Simulation summary

When Ga2PdTe4 in I4/m (temperature: 600, bands: hse06, carriers: electrons, doping: 19) is calculated with AMSET without the carriers' screening of phonons (r2SCAN's bands fitted to HSE06's, with spin-orbit coupling), the AMSET-predicted Seebeck coefficient α at 600 K for 10¹⁹ cm⁻³ electron doping is -202 uV/K, the AMSET-calculated power factor (PF) at 600 K, maximised over electron concentration is 16.3 μW/(cm K²), the (S²σ)_max along the best-performing axis (n-type, T = 600 K, AMSET) is 16.4 μW/(cm K²), the n-type power factor anisotropy at 600 K (AMSET, best-axis peak over worst-axis value at the same doping) is 1.0 and the maximum n-type thermoelectric figure of merit at 600 K for an assumed κL is 0.59.
When Ge7SnTe8 in R3m is calculated with r2SCAN+rVV10 with the gap of HSE06, with independent particles, the film extinction coefficient at 193 nm is 2.26 and the thin-film refractive index (n) at λ = 193 nm is 1.13.